We ran r2SCAN on orthorhombic Ti5AuN2 [Cmmm] and found that its net magnetic moment μ is 0.00 Bohr magnetons per atom.

We ran HSE06 on monoclinic Lu2CuTiO6 [P21/c] and found that its bandgap calculated with the HSE06 hybrid functional is 3.22 eV.

We ran r2SCAN on orthorhombic CsFeTiO4 [Pmma] and found that its formation enthalpy is -2.42 eV per atom.

We ran optB86b-vdW on rhombohedral Na2HoScO4 [R-3m] and found that its density ρ is 5.24 g/cm^3 and its E_compound − E_competing phases is 31 meV per atom.

When monoclinic K3FeF6 [P21/c] is calculated with r2SCAN+U, the density ρ is 2.89 g/cm^3 and the E_compound − E_competing phases is -17 meV per atom.

When rhombohedral ErRh2Si [R-3m] is calculated with PBE, the volume per atom is 16.6 Å3/atom.

When monoclinic As2Se2S [Cm] is calculated with vdW-DF3-opt2, the volume per atom is 24.2 Å3/atom.

We ran r2SCAN+rVV10 on Tl2MgSnS4 [I-42m] and found that its density ρ is 5.66 g/cm^3 and its crystal binding energy relative to isolated atoms is 3.57 eV per atom.